- VSb3Se8 (R-3m), sheet, 1 layer: r²SCAN+D3(BJ) net magnetic moment μ 0.16 μ_B/atom
- Fe2Pd3Ni, (100) film, about 12 Å thick ({112} on the underlying tetragonal axes), with Mn for the outermost Fe: hybrid DFT (HSE06) net magnetic moment μ 1.57 μ_B/atom
- CoCu5Al (R3m): DFT (r2SCAN) net magnetic moment μ 0.27 μ_B/atom
- Pt4Ni4Ga (I4/mmm), (110) surface, 11.1 Å film: DFT (r2SCAN) net magnetic moment μ 0.45 μ_B/atom
- NbPd, slab cut parallel to the (101) plane, about 9 Å thick ({111} on the underlying cubic axes), with Mn for the outermost Nb: DFT (r2SCAN) net magnetic moment μ 1.08 μ_B/atom
- orthorhombic CrCo3Rh5 (Imm2, no. 44): DFT-PBEsol (remark: doubtful) net magnetic moment μ 0.34 μ_B/atom
- CoNi3Cu2 (Pmn21), (100) surface, 6.2 Å film: DFT (r2SCAN) net magnetic moment μ 0.66 μ_B/atom
- CoSb2O3Br2 (P-1), sheet, 1 layer: DFT (r2SCAN) (remark: not the ground state) net magnetic moment μ 0.38 μ_B/atom
- hexagonal Mn6Ge2P (P-62m, no. 189), (10-10) facet, 10.9 Å film: r²SCAN+rVV10 net magnetic moment μ 2.14 μ_B/atom
- LaCo2AsN (Cmcm): hybrid DFT (HSE06) net magnetic moment μ 0.85 μ_B/atom
- VRuIrGa (F-43m), (110) surface, 8.5 Å film: DFT-PBEsol net magnetic moment μ 0.00 μ_B/atom
- MgPd3Cu2, slab cut parallel to the (10-10) plane, about 7 Å thick ({211} on the underlying cubic axes), with Ni for the outermost Cu: DFT (r2SCAN) (remark: doubtful: the cell isn't fully relaxed) net magnetic moment μ 0.23 μ_B/atom
- tetragonal CoPt4Zn (P4/mmm, no. 123), (110) facet, 7.7 Å film: TASK net magnetic moment μ 0.52 μ_B/atom
- Co2Fe (I4/mcm): r²SCAN+rVV10 net magnetic moment μ 2.05 μ_B/atom
- rhombohedral Ag2PbMnCl6 (R-3, no. 148): HISS net magnetic moment μ 0.50 μ_B/atom
- BaCo2N2, (101) film, about 8 Å thick (on the ordered crystal's own axes), with Zn for the outermost Co: DFT (r2SCAN) (remark: doubtful) net magnetic moment μ 0.00 μ_B/atom